* TiNbCo2Cu (P42/mnm): optPBE-vdW (remark: doubtful: it includes the strain energy of another functional's geometry) total-energy difference E − E(ordered Pmc21) -0.495 meV per atom
* ordered InAs0.5Sb0.5 (Cm): PBEsol total-energy difference E − E(ordered Pmc21) 11.31 meV per atom